| Compound | System | Method | Remark | H/D KIE for the reverse step at 125 °C | H/D KIE for the reverse step at 400 °C |
|---|---|---|---|---|---|
| Si dangling bond back-bonded to three Si atoms near the SiO2/Si(001) interface (model 3) | 0.8 Å into the Si from interface 2, total charge +1, reaction: Si-H + H in a bond of the channel → bare Si + H2 | r2SCAN + harmonic transition-state theory | one path at one site in one model; the H2 is bound to the site; only H's modes are counted; no tunnelling; the same calculation in HSE06 missed its lab check | 2.2 | 2.0 |
| regular zinc-oxygen bond near the interface of amorphous HfO2 on amorphous InGa3Zn2O8 | 0.2 Å into the amorphous InGa3Zn2O8 from interface 2, total charge 0, reaction: Zn-O + H2 → Zn-H + H-O | r2SCAN + harmonic transition-state theory | one path at one site in one model; only H's modes are counted; no tunnelling; not checked against measurements | 2.8 | 2.0 |
| interface-adjacent O vacancy in the SiO2/4H-SiC(11-20) heterostructure | 0.0 Å into the amorphous SiO2 from interface 1, total charge 0, reaction: Si-Si + H2 → Si-H + H-Si | r2SCAN + harmonic transition-state theory | one path at one site in one model; may include a change elsewhere in the stack; only H's modes are counted; no tunnelling; not checked against measurements | 3.0 | 2.1 |
| an O vacancy near the interface of amorphous SiO2 on amorphous InGaZnO4 | 1.2 Å into the amorphous InGaZnO4 from interface 2, total charge +2, reaction: H in the O vacancy + H on a nearby anion → the vacancy + H2 | r2SCAN + harmonic transition-state theory | one path at one site in one model; the bonds that change differ from those named; may include a change elsewhere in the stack; only H's modes are counted; no tunnelling; not checked against measurements | 1.9 | 1.9 |
| an O vacancy near the interface of amorphous HfO2 on amorphous In2O3 | 2.4 Å into the amorphous In2O3 from interface 1, total charge 0, reaction: the O vacancy + H2 → 2 H on its cations | r2SCAN + harmonic transition-state theory | one path at one site in one model; a route with other bond changes is lower; may include a change elsewhere in the stack; only H's modes are counted; no tunnelling; not checked against measurements | 1.9 | 1.6 |